TASK run on substitutional W on an Ga site near the amorphous Al₂O₃/amorphous InGa₃Zn₂O₈ interface, distance from interface 1 into the amorphous InGa₃Zn₂O₈: 6.3 Å (remark: one site in one model; includes a wider rearrangement of the stack; the same calculation in HSE06 missed its lab check) finished: (+3/+2) charge transition level above the a-InGa₃Zn₂O₈ VBM = 1.38 eV
r2SCAN run on missing O atom near the interface of amorphous HfO₂ with amorphous InGa₃Zn₂O₈, 6.3 Å from interface 1 in a-InGa₃Zn₂O₈, coordinated by 2 Ga and 1 In (remark: one site in one model; a metastable level in HSE06; the glass itself may hold the carrier; the same calculation in HSE06 missed its lab check) finished: (+1/0) charge transition level above the a-InGa₃Zn₂O₈ VBM = 0.59 eV